Simulation summary

solid La(C12H19)3 (C12H19 has SMILES Cc1c(C)c(C)[c-](C(C)C)c1C), C2/c molecular crystal with 4 formula units in the primitive unit cell by rev-vdW-DF2 => average length of the La–C bonds 2.916 angstrom, closest intermolecular C···H contact 2.51 angstrom, minimum intermolecular H–H distance 2.20 angstrom, minimum intermolecular C–C distance 3.36 angstrom